First-principles data

Within DFT-r2SCAN, the (010) surface of Cu2CdSnSe3S (Cm) (remark: on (010), next to Cd, Cu and Se) is found to have a r2SCAN final-state (FS) energy of H2 split into neighbouring adsorbates of 0.13 eV.

Within DFT-r2SCAN, the (100) face of orthorhombic GaSc2As (Cmcm, orthorhombic) (remark: on (100), next to Sc) is found to have a r2SCAN final-state (FS) energy of H2 split into neighbouring adsorbates of -2.36 eV.

Within DFT-r2SCAN, the (210) face of orthorhombic InCa2 (Pnma, orthorhombic) (remark: on (210), next to Ca and In) is found to have a r2SCAN final-state (FS) energy of H2 split into neighbouring adsorbates of -0.99 eV.

Within DFT-r2SCAN, the (100) surface of Mn6ZnGaN2 (Fm-3m) (remark: on the Mn2ZnGa side of (100), next to Mn and Zn) is found to have a r2SCAN final-state (FS) energy of H2 split into neighbouring adsorbates of 0.21 eV.

The (110) face of tetragonal Zn4Ir2Pr (P4_2/mnm, tetragonal) was studied in DFT-r2SCAN (remark: on (110), next to Ir), where its r2SCAN final-state (FS) energy of H2 split into neighbouring adsorbates equals -1.00 eV.

Within DFT-r2SCAN, the (10-10) face of hexagonal MoZnN2 (P6_3mc, hexagonal) (remark: on (10−10), next to Mo) is found to have a r2SCAN final-state (FS) energy of H2 split into neighbouring adsorbates of -1.90 eV.

Within DFT-r2SCAN, the (10-11) face of rhombohedral GaFe8 (R-3, rhombohedral) (remark: on (10−11), next to Fe and Ga) is found to have a r2SCAN final-state (FS) energy of H2 split into neighbouring adsorbates of -0.64 eV.

Within DFT-r2SCAN, the (001) surface of Sc4Ga2O (I4/mmm) (remark: on (001), next to Ga and Sc) is found to have a r2SCAN final-state (FS) energy of H2 split into neighbouring adsorbates of -0.10 eV.

The (111) surface of LaYMg4 (F-43m) was studied in DFT-r2SCAN (remark: on the La side of (111), nearest to Mg), where its r2SCAN final-state (FS) energy of H2 split into neighbouring adsorbates equals -1.33 eV.

Within DFT-r2SCAN, the (100) face of monoclinic In5Cu2Zr4 (C2/m, monoclinic) (remark: on (100), next to In and Zr) is found to have a r2SCAN final-state (FS) energy of H2 split into neighbouring adsorbates of 0.04 eV.

The (110) face of tetragonal iron(III) tantalate (I4_1md, tetragonal) was studied in DFT-r2SCAN (remark: on (110), next to Fe, O and Ta), where its r2SCAN final-state (FS) energy of H2 split into neighbouring adsorbates equals 0.15 eV.

Within DFT-r2SCAN, the (102) face of chalcopyrite magnesium silicon arsenide (I-42d, tetragonal) (remark: on (102), next to As and Si) is found to have a r2SCAN final-state (FS) energy of H2 split into neighbouring adsorbates of -1.08 eV.

The (001) face of monoclinic AlNd2Ge2As4 (C2/m, monoclinic) was studied in DFT-r2SCAN (remark: on (001), next to As), where its r2SCAN final-state (FS) energy of H2 split into neighbouring adsorbates equals 0.44 eV.

Within DFT-r2SCAN, the (101) surface of CrFe3As4 (Pm) (remark: on the second side of (101), next to Fe) is found to have a r2SCAN final-state (FS) energy of H2 split into neighbouring adsorbates of 0.12 eV.

Within DFT-r2SCAN, the (0001) face of rhombohedral Ir3Ce (R-3m, rhombohedral) (remark: on (0001), next to Ir) is found to have a r2SCAN final-state (FS) energy of H2 split into neighbouring adsorbates of -2.10 eV.

Within DFT-r2SCAN, the (111) face of cubic Co7Zr4Ge6 (Im-3m, cubic) (remark: on the Co side of (111), next to Co and Zr) is found to have a r2SCAN final-state (FS) energy of H2 split into neighbouring adsorbates of -0.66 eV.

The (10-10) face of hexagonal InSc4N3 (P6_3/mmc, hexagonal) was studied in DFT-r2SCAN (remark: on (10−10), next to In and Sc), where its r2SCAN final-state (FS) energy of H2 split into neighbouring adsorbates equals -0.61 eV.

Within DFT-r2SCAN, the (130) face of orthorhombic ZnTi3O (Cmcm, orthorhombic) (remark: on (130), next to Ti and Zn) is found to have a r2SCAN final-state (FS) energy of H2 split into neighbouring adsorbates of -1.65 eV.

The (111) surface of NbWB2 (Amm2) was studied in DFT-r2SCAN (remark: on the WB side of (111), next to B, Nb and W), where its r2SCAN final-state (FS) energy of H2 split into neighbouring adsorbates equals -0.51 eV.

Within DFT-r2SCAN, the (010) face of CaFe2O4-type V2NaO4 (remark: on (010), next to O and V) is found to have a r2SCAN final-state (FS) energy of H2 split into neighbouring adsorbates of 0.02 eV.

Within DFT-r2SCAN, the (100) face of monoclinic Zr8O2N3 (C2/m, monoclinic) (remark: on (100), next to Zr) is found to have a r2SCAN final-state (FS) energy of H2 split into neighbouring adsorbates of -2.34 eV.

Within DFT-r2SCAN, the (0001) face of hexagonal Ni6MoHf (P-6m2, hexagonal) (remark: on the MoNi3 side of (0001), next to Mo and Ni) is found to have a r2SCAN final-state (FS) energy of H2 split into neighbouring adsorbates of -1.22 eV.

Within DFT-r2SCAN, the (010) surface of ScMg2Ni (Cmcm) (remark: on (010), next to Mg and Sc) is found to have a r2SCAN final-state (FS) energy of H2 split into neighbouring adsorbates of -1.74 eV.

The (010) face of orthorhombic Ta2InS4 (Imm2, orthorhombic) was studied in DFT-r2SCAN (remark: on (010), next to S), where its r2SCAN final-state (FS) energy of H2 split into neighbouring adsorbates equals 2.38 eV.